DFT results

Crystal, Symmetry, System, Theory, Remark, Result
PtRbCsI₆, #216, -, DFT (PBE), doubtful: the gap is so narrow that the bands may be inverted, hole mass (harmonic mean over directions) 0.757 m_e
zinc metasilicate (ZnSiO₃), #155, -, DFT (PBE), doubtful, hole mass (harmonic mean over directions) 1.329 m_e
Bi₄S₄ICl₃, #6, -, r2SCAN+D3(BJ), -, hole mass (harmonic mean over directions) 0.808 m_e; energy of mixing from BiSCl and BiSI in the Pnma structure 9.658 meV/atom
Al4In2P3As3, Cm, -, DFT (PBEsol), -, hole mass (harmonic mean over directions) 0.227 m_e
KNaH2Se2, Pm, -, DFT (PBE), -, hole mass (harmonic mean over directions) 0.782 m_e
GeBiSbTe₄, #160, -, DFT (LDA), -, hole mass (harmonic mean over directions) 0.059 m_e
Cd₄S₂TeSe, #6, -, DFT (PBE), doubtful: the gap is so narrow that the bands may be inverted, hole mass (harmonic mean over directions) 0.165 m_e
alpha-germanium monosulfide, -, "nanosheet, 4 layers", GLLB-SC, doubtful, hole mass (harmonic mean over directions) 2.562 m_e
TiHfLi₂K₂N₄, #121, -, DFT (PBEsol), -, hole mass (harmonic mean over directions) 1.009 m_e; shear modulus (Hill average) 25.21 GPa; Young's modulus (Hill average) 67.13 GPa; highest zone-centre vibration of the computed cell 750.8 cm⁻¹; Poisson's ratio (Hill average) 0.332
Sc₂BiSbSe₂Te₄, #6, -, TASK, -, hole mass (harmonic mean over directions) 0.393 m_e
Mg2ZnCd5O8, Pm, -, WC, doubtful: the gap is so narrow that the bands may be inverted, hole mass (harmonic mean over directions) 0.263 m_e
Al₁₀As₂Sb₃P₅, #6, -, DFT (PBE), -, hole mass (harmonic mean over directions) 0.294 m_e
HfSn2S5Se, Cm, "sheet, 2 layers", r2SCAN+D3(BJ), -, hole mass (harmonic mean over directions) 0.394 m_e
GeSi3O8, C2, -, SCAN, -, hole mass (harmonic mean over directions) 2.414 m_e
HfThSi2O8, I-4m2, -, DFT (LDA), -, hole mass (harmonic mean over directions) 1.192 m_e; shear modulus (Hill average) 79.85 GPa; Young's modulus (Hill average) 212.5 GPa; highest zone-centre vibration of the computed cell 1014 cm⁻¹; energy of mixing from ThSiO4 and HfSiO4 in the I41/amd structure 63.49 meV/atom; Poisson's ratio (Hill average) 0.331
NbTaLi₂O₆, #107, -, DFT (r2SCAN), doubtful, hole mass (harmonic mean over directions) 1.622 m_e
Cd₂ZnMg₂O₅, #8, -, DFT (PBEsol), doubtful, hole mass (harmonic mean over directions) 0.592 m_e
AgLi₃C₂O₆, #1, -, DFT (PBE), doubtful, hole mass (harmonic mean over directions) 2.537 m_e
Ge₂AsP, #8, -, DFT (LDA), doubtful: the gap is so narrow that the bands may be inverted, hole mass (harmonic mean over directions) 0.275 m_e
GaIn₃TeSe₃, #8, -, PBE+D3(BJ), -, hole mass (harmonic mean over directions) 0.104 m_e; shear modulus (Hill average) 15.05 GPa; Young's modulus (Hill average) 37.99 GPa
tin dioxide (SnO₂), #154, -, DFT (LDA), doubtful, hole mass (harmonic mean over directions) 0.870 m_e
Ge₄SeS₃, #160, -, GLLB-SC, -, hole mass (harmonic mean over directions) 0.420 m_e
Sn2SSe3, Pm, "sheet, 2 layers", PBE+D3(BJ), -, hole mass (harmonic mean over directions) 0.399 m_e
TlBiSeTe, R3m, -, optB88-vdW, doubtful: the gap is so narrow that the bands may be inverted, hole mass (harmonic mean over directions) 0.114 m_e
Zn5CdW2N8, P1, -, DFT (r2SCAN), -, hole mass (harmonic mean over directions) 1.395 m_e; energy of mixing from Zn3WN4 and Cd3WN4 in the Pmn21 structure 12.54 meV/atom
B₂NP, #160, -, DFT (PBEsol), doubtful: the gap is so narrow that the bands may be inverted, hole mass (harmonic mean over directions) 0.302 m_e
Hf3SnSi2Ge2O16, Pmm2, -, DFT (PBEsol), -, hole mass (harmonic mean over directions) 1.571 m_e; energy of mixing from Sn2SiGeO8 and Hf2SiGeO8 in the Immm structure 5.014 meV/atom
Ta₂SnCaO₇, #74, -, SCAN, -, hole mass (harmonic mean over directions) 0.925 m_e
tungsten disulfide (WS₂), #194, "nanosheet, 1 layer", PBE+D3(BJ), -, hole mass (harmonic mean over directions) 0.419 m_e
Bi₄SeS₄Te, #8, -, PBE+D3, -, hole mass (harmonic mean over directions) 0.288 m_e; energy of mixing from Bi4Se5Te and Bi4S5Te in the C2/m structure 3.563 meV/atom
PbMg₂O₄, #227, -, DFT (LDA), -, hole mass (harmonic mean over directions) 1.483 m_e
ScIn2AlN4, Pmmm, -, DFT (PBE), doubtful, hole mass (harmonic mean over directions) 0.504 m_e